Simulation summary

At the scalar-relativistic r2SCAN level, a free pair of neutral cobalt and tantalum atoms (lowest of the calculated electronic states) shows a highest occupied orbital energy (0.3 Å apart) of -4.47 eV, a highest occupied orbital energy (0.35 Å apart) of -6.24 eV, a highest occupied orbital energy (0.4 Å apart) of -6.04 eV, a highest occupied orbital energy (0.45 Å apart) of -5.11 eV, a highest occupied orbital energy (0.5 Å apart) of -4.59 eV and a highest occupied orbital energy (0.6 Å apart) of -3.88 eV.